First-principles data

compound	symmetry	system	method	remark	result
CH3OH* → CH3* + OH* on Ru(0001) precovered with 11.8 O atoms/nm²	-	surface cell area 1.02 nm²	r2SCAN+rVV10//rev-vdW-DF2	not checked against measurements	reaction energy relative to isolated adsorbed species, without coadsorbate interactions 0.44 eV
gas-phase silylation ScCp2Cl + Si2H6 → Sc(SiH3)Cp2 + SiH3Cl	-	-	ωB97M-V//ωB97X-D3(BJ)	not checked against measurements; the saddle lies below the separated products	enthalpy of activation at 298 K (singlet pathway, from separated reactants) 99.4 kJ/mol
non-crystalline LaAlO3	-	reaction Al-O + NH3 → Al-NH2 + H-O of one molecule with one Al-O bond, attack on Al with 4 O ligands, at one bond of length 1.78 Å selected for a low TS, leaving O attached to 2 Al and 2 La at 99°, 109° and 136° relative to the bond	r2SCAN+rVV10	barely checked against measurements; a learned potential made the glass; other bonds change too; probably about 0.2 eV too low, to judge by coupled cluster on molecules; the search is unsure in glasses with a metal; includes a lasting rearrangement of the glass	saddle-point energy (isolated molecule + pristine glass taken as zero) 0.47 eV
(0001)-oriented wurtzite Al0.67Sc0.33N between short-circuited titanium-terminated TiN(111) electrodes	-	8 cation planes thick, ordered alloy with zigzag chains of the rarer cation, rock-salt TiN strained to fit the film, single domain, with Al in place of the metal of the electrode's first plane at its top interface, polarized toward the top interface	PBEsol on r2SCAN+rVV10 geometries	not checked against measurements; the electrode is strained by up to 5.6%	modification-induced shift of the top electron barrier height relative to the unmodified interface -0.18 eV
first transition state in the aqueous cleavage of the Si-O bond of SiF3-OSn(OH)3 (a cluster model of a silicate of Sn) by HF2⁻	-	3 further explicit waters, etchant at 1 mol/L, associative path; at this point: Si-F forms and 2 H transfers	B3LYP-D4/C-PCM	-	d(Si–O) for the bond to the leaving group 1.573 Å; modulus of the imaginary frequency ωi 149 cm^-1; Si-F distance (forming bond) 2.380 Å; angle between the forming bond and the leaving-group bond 84 degrees
H2O on EtCp-precovered Ir(111) (1.9 EtCp/nm²)	-	surface cell area 1.61 nm²	r2SCAN+rVV10//rev-vdW-DF2	the same calculation in rev-vdW-DF2 missed its lab check on clean surfaces	energy of adsorption (negative = exothermic) -0.57 eV
β-Si3N4(0001) with 6.0 Cl and 6.0 NH per nm²	-	etch step (*N)2(*NH)SiCl + HF(g) + HF(g) → (*N)2SiClF + *NH2 + HF(g) (HF breaking the Si-N back bond (to *NH), with a second HF as the proton's relay), 1.50 nm² cell	HSE06-D3(BJ)//r2SCAN+rVV10	not checked against measurements; the path runs on past a lower adduct	E(separated products) − E(separated reactants) 1.43 eV; reaction energy from separated reactants to adsorbed products 1.18 eV; desorption energy E_des of the volatile product 0.26 eV
m-hafnium(IV) oxide	-	substitutional Ba impurity at the Hf site complexed with a vacant O site (Ba_Hf–Va_O), at the O site with 3 Hf neighbors (average distance 2.08 Å), spin moment 1 μB in the -1 charge state and 0 μB in the -2 charge state	hybrid DFT (HSE06)	such values missed their lab check	reorganization energy in charge state -1, from the optimized geometry of charge state -2 0.96 eV; Huang–Rhys factor on the q = -1 potential energy surface, starting from the q = -2 structure 29; effective harmonic phonon energy of the q = -1 potential energy curve in the -1/-2 configuration coordinate diagram 26 meV; reorganization energy in charge state -2, from the optimized geometry of charge state -1 0.87 eV; Huang–Rhys factor on the q = -2 potential energy surface, starting from the q = -1 structure 27; effective harmonic phonon energy of the q = -2 potential energy curve in the -1/-2 configuration coordinate diagram 24 meV
Ga-Zn-O in the amorphous phase (Ga:Zn at. ratio 1:2)	-	Zn atom (with a share of the trapped electrons; neighbours O at 1.86 and 2.18 Å; nearest metal Ga at 2.42 Å; 2.61 Å from the defect) at interstitial H (charge -1; as a hydroxyl; nearest metals Ga at 2.5 Å, Zn at 2.6 Å, Zn at 2.7 Å, Zn at 2.8 Å and Ga at 2.8 Å)	HSE06 ΔSCF on r2SCAN geometries	not checked against measurements; a learned potential made the glass; metals trap two of the electrons, and in HSE06 such forms are almost never as stable as charge +1; without the cell's charged background, about 0.2 eV higher per unit of positive charge	XPS chemical shift ΔEb of the Zn 2p level relative to its mean in the defect-free film 0.52 eV
diffusion of the pair of substitutional S and a vacancy on Al sites along the Σ5 (310)[001] symmetric tilt grain boundary in θ-CuAl2	-	-	DFT (PBEsol)	not checked against measurements	activation energy for migration along [001] 1.53 eV
Co(CO)3 adsorbed on the Si-terminated CoSi2(111) surface pre-covered by 5.4 N nm⁻²	-	surface cell area 1.12 nm²	rev-vdW-DF2	the surface itself rearranges; the layer has a lower arrangement that the search missed; may include a further rebuilding of the surface; the layer is metastable	smallest bond length between Co of the adsorbate and Si of the surface 2.42 Å; shortest Co-Co bond length at the adsorbate/surface interface 2.63 Å; maximum Co–C bond distance in the adsorbate 1.79 Å; C–O bond length in the adsorbate 1.15 Å
B3 aluminium arsenide	-	substitutional Te impurity at the As site complexed with a vacant Al site (Te_As–Va_Al), most stable configuration of each charge state	hybrid DFT (HSE06)	not checked against measurements	relaxation volume in charge state -1 with the Fermi level at the valence band maximum -0.9 Å^3; relaxation volume of the defect with charge -1, electron chemical potential at the CBM 2.5 Å^3; min. slope of formation energy vs. (001) biaxial tensile strain across orientational variants of the defect, q = -1, EF = VBM -4 meV/%; (dE_f/dε_∥)_max over orientations, (001) biaxial strain, tension positive, q = -1, EF = E_VBM 9 meV/%; rate of change of the formation energy with uniaxial-stress tensile strain along [110], q = -1, Fermi energy at the valence band edge, lowest value over orientations -23 meV/%; max. dE_f/dε over orientations (uniaxial stress ∥ [110], tensile ε > 0, q = -1, EF = E_VBM) 18 meV/%
hydrogen-free a-SiOC containing 9 at.% carbon (Si42C10O64 cell)	-	reaction Si-C + HBr → Si-Br + H-C of one molecule with one Si-C bond, at one 1.97 Å bond picked for a low transition state, with the attacked Si bonded to 2 O and 2 C, and the leaving C to 4 Si at angles of 84°, 104° and 129° to the bond, at the transition state	r2SCAN+rVV10	the glass is a bond-switching model	QTAIM charge of the attacked Si center 2.98 e; leaving C Bader charge -2.32 e; QTAIM charge of the molecule's Br atom -0.57 e; QTAIM charge of the transferred H atom 0.17 e
wurtzite zinc monoxide	#186	substitutional N impurity at the O site complexed with a vacant Zn site (N_O–Va_Zn), total magnetization (μB): 0 for q = +3, 1 for q = +2, metastable minimum for q = +2	DD-r2SCAN	it has rearranged away from the named sites; the same atoms are lower as another defect; one charge is never the lowest (negative U); such values missed their lab check	optical ionization energy (vertical) for electron detrapping from charge +2 3.19 eV; vertical emission energy for radiative capture of a hole by the defect in charge state +2 0.16 eV
reaction Ni(CH2CHCH2)(Cp)* → Ni(CH2CCH2)(Cp)* + H* on Ni-terminated δ-Ni2Si(100) (axes b < a < c) precovered with 13.4 Si per nm²	-	surface cell area 1.05 nm²	RPBE//rev-vdW-DF2	the surface itself rearranges	barrier height from the adsorbed reactant to the transition state 2.43 eV; Ea,app (from the gas-phase reactant) 1.45 eV
alpha-quartz silicon(IV) oxide	#154	substitutional Re impurity at the Si site (Re_Si), charge +1, spin 1, about C2 symmetry, nucleus: Re with 4 O at 1.82 to 1.83 Å, part of the defect and with the most spin	DD-PBE0 on HSE06 geometries	transition-metal guests' couplings missed their lab check; the orbital term is left out, and may be large	anisotropic ¹⁸⁷Re hyperfine constant b (A∥ = a + 2b) -35.2 MHz
boron monophosphide	#216	stretched along [100], otherwise unconstrained	DFT (r2SCAN)	-	transverse strain along [010] at 1% tensile strain -0.2 %; transverse strain along [010] at 2.5% tensile strain -0.4 %; transverse strain along [010] at 5% tensile strain -0.7 %; transverse strain along [010] at 7.5% tensile strain -0.9 %; transverse strain along [010] at 10% tensile strain -1.1 %; transverse strain along [010] at 12.5% tensile strain -1.2 %
amorphous 1:2:1 indium-gallium-zinc oxide	-	In atom (bonded to 6 O; 3.96 Å from the defect) at an O vacancy with one H 3.9 Å away (charge -1; as H on metal; the missing O was bonded to 1 In and 2 Ga; the metals nearest to the vacant site are In at 1.4 Å, Ga at 1.7 Å, Zn at 2.2 Å, Ga at 2.8 Å and Zn at 3.6 Å)	HSE06 on r2SCAN geometries	such values missed their lab check, which had only other elements; a learned potential made the glass; metals trap two of the electrons, and in HSE06 such forms are almost never as stable as charge +1	quadrupole coupling constant C_Q of ¹¹⁵In -159 MHz
single Sc-for-Rh substitution 4.3 Å under the mixed Al–Rh termination of RhAl(110)	-	-	RPBE on rescaled rev-vdW-DF2 geometries	the same calculation in rev-vdW-DF2 missed its lab check on pure metals	substitution energy of Sc for Rh relative to bulk Sc and bulk Rh 2.31 eV
β-yttrium(III) fluoride	-	substitutional H impurity at the F site (H_F), on the 8d site with 3 Y + 8 F neighbours at a mean 2.55 Å, in the growth that favours it most, with chemical potentials relative to the elements of -0.71 eV for H and -5.66 eV for F	r2SCAN with HSE06 band edges	an unsure finite-size correction; not checked against measurements	ΔEf(q = -3) with the Fermi energy at the VBM 28.77 eV; ΔEf(q = -4) with the Fermi energy at the VBM 38.68 eV
hafnon (hafnium(IV) silicate)	-	substitutional Al impurity at the Si site complexed with a substitutional B impurity at the Si site (Al_Si–B_Si), charge -1, spin 1/2, about Cs symmetry, nucleus: Si with 4 O at 1.63 to 1.64 Å, 4.15 Å from the atom with the most spin	hybrid DFT (HSE06)	the isotropic part lacks core polarization	²⁹Si isotropic hyperfine coupling constant 0.76 MHz; anisotropic part b of the silicon-29 hyperfine interaction (where A∥ = a + 2b) -0.18 MHz
Pca2₁ HfO2 with 6.25% Eu on cation sites, compensated by vacancies on 1.56% of O sites	-	all stresses relaxed to zero, one SQS model Hf30Eu2O63, homogeneous (not domain-wall) switching with polar and spacer layers swapped	DFT (LDA)	not checked against measurements	energy of the polarization-reversed state with respect to the starting state, for a fixed dopant arrangement 20.8 meV per formula unit; spontaneous polarization Ps (half the switched charge along c) 51.1 μC/cm²
the reaction Rh(cyclo[CCHCHCHCH])* → Rh* + cyclo[CCHCHCHCH]* on Rh(211)	-	-	harmonic transition-state theory on r2SCAN+rVV10//rev-vdW-DF2	the same calculation in rev-vdW-DF2 missed its lab check on barriers; an adsorbate's ring lies on the surface, and has nearly left its metal; the slab's lower magnetic state isn't used	log10 of the forward rate coefficient in s⁻¹ at 200 °C 2.6; log10 of the forward rate coefficient in s⁻¹ at 300 °C 4.4; log10 of the forward rate coefficient in s⁻¹ at 400 °C 5.7
4H-carborundum	-	substitutional Ga impurity at the Si site complexed with F at an interstitial site (Ga_Si–F_i), 4H polytype, charge 0, on the Si site with 4 C at 1.89 to 1.90 Å, atom: Ga with 1 F at 1.83 Å, 3 C at 1.91 to 1.96 Å and 1 Si at 2.64 Å, part of the defect	r2SCAN ΔSCF	such values missed their lab check, which had only other elements	Ga 2p core-level binding energy shift relative to substitutional Ga on the Si site in charge state -1 1.19 eV; initial-state term of ΔEB(Ga 2p) (reference: Ga on the Si site, defect charge -1) 1.07 eV; core-hole screening contribution to the Ga 2p binding-energy shift with respect to substitutional Ga_Si with charge -1 0.12 eV